DFT results

Task: estimate the transition-state theory on rev-vdW-DF2//r2SCAN+rVV10 (no better than guessing on published processes) result for the initial uptake of bis(ethylcyclopentadienyl)ruthenium after the inhibitor acetylacetone (enol) (100 Pa; a full layer wherever it stays) on wurtzite CoO(0001) with 5.7 bridging OH per nm² (a model of cobalt's native oxide) versus methylated amorphous SiO2 (a model of SiOCH), with 2.8 Si-CH3 and 1.4 OH per nm² (partial pressure of the precursor: 10 Pa) (remark: this method missed its lab check on sticking probabilities; first steps on ideal surfaces, not a film's selectivity; one patch of a glass that a learned potential made; the slab may have a lower form; this approach missed its lab check on selectivity; this method nearly closes the oxide's gap; uptake on SiOCH may be too high; uptake on oxidised Co is rough).
Answer: log10 of the uptake rate on oxidised Co over that on SiOCH (250 °C) -9.8